1. Al2Au (Fm-3m), substitutional Os on the Au site, rich limits set by the pure elements or spontaneous vacancies, ignoring other compounds: PBEsol on r²SCAN geometries (remark: not checked against measurements) Os impurity formation energy in the Au-rich limit, referenced to bulk Os 0.77 eV, Os impurity formation energy in the Al-rich limit, referenced to bulk Os -0.58 eV
2. Pt (Fm-3m), Br trapped at a vacancy, Br next to 12 Pt, including the vacancy's formation, Br taken from Br2 gas: r²SCAN+rVV10 on rescaled r²SCAN geometries (remark: not checked against measurements; run without spin, though r2SCAN would give the crystal moments) heat of solution without zero-point correction 2.72 eV, ΔE_sol (with r2SCAN ZPE correction) 2.73 eV
3. added Mn atom in a-HfO2, charge +2, Fermi level at mid-gap, mean over cells' lowest sites: DD-PBE0 on r²SCAN geometries (remark: not checked against measurements; a learned potential made the glass; the glass settled further in some cells) formation energy with μ_Mn set to the energy of an isolated Mn atom -3.90 eV
4. RuSi (Pm-3m), substitutional Y on the Si site, rich limits set by the pure elements or spontaneous vacancies, ignoring other compounds: RPBE on r²SCAN geometries (remark: not checked against measurements) Y impurity formation energy in the Ru-rich limit, referenced to bulk Y 0.54 eV, Y impurity formation energy in the Si-rich limit, referenced to bulk Y 1.01 eV
5. RhSi (Pnma), substitutional Y on the Rh site, rich limits set by the pure elements or spontaneous vacancies, ignoring other compounds: PBEsol on r²SCAN geometries (remark: not checked against measurements; may not be converged with the cell's size) Y impurity formation energy in the Rh-rich limit, referenced to bulk Y 2.68 eV, Y impurity formation energy in the Si-rich limit, referenced to bulk Y 0.91 eV
6. TiSi (Pnma), substitutional vanadium on the Ti site: PBEsol on r²SCAN geometries (remark: not checked against measurements) defect formation energy of dissolved V, chemical potentials fixed by bulk V and bulk Ti 0.85 eV
7. Ta4N3 (I4/mmm), substitutional Pt on the N site, vacancy-ordered rock-salt structure, the lowest of the inequivalent sites: PBEsol on r²SCAN geometries (remark: not checked against measurements) solution energy of Pt relative to bulk Pt and N2 7.10 eV
8. TaSi2 (P6222), Ca on Ta's site: PBEsol on r²SCAN geometries (remark: not checked against measurements) defect formation energy of dissolved Ca, chemical potentials fixed by bulk Ca and bulk Ta 2.64 eV
9. Ni3Si (Pm-3m), substitutional Na on the Ni site, rich limits set by the pure elements or spontaneous vacancies, ignoring other compounds: RPBE on r²SCAN geometries (remark: not checked against measurements) Na impurity formation energy in the Ni-rich limit, referenced to bulk Na 2.96 eV, Na impurity formation energy in the Si-rich limit, referenced to bulk Na 2.39 eV
10. IrSi (Pnma), Cl bound to the Ir vacancy, Cl next to 4 Si and 1 Ir, including the vacancy's formation, Cl taken from Cl2 gas, removed Ir referred to the pure element: DFT (r2SCAN) (remark: not checked against measurements) heat of solution without zero-point correction 3.27 eV, ZPE-corrected solution energy 3.31 eV
11. an extra Ni atom in amorphous SiBCN with 8% H, charge +2, Fermi level at mid-gap, mean over cells' lowest sites: DD-PBE0 on r²SCAN geometries (remark: not checked against measurements; the glass is a bond-switching model; the guest binds to a flaw of the glass in some cells; an electronic state is unsure; the glass settled further in some cells; this method may prefer other sites) formation energy with μ_Ni set to the energy of an isolated Ni atom -2.97 eV
12. Pd2Si (P-62m), Pt on Pd's site, the lowest of the inequivalent sites: DFT (r2SCAN) (remark: not checked against measurements) defect formation energy of dissolved Pt, chemical potentials fixed by bulk Pt and bulk Pd -0.17 eV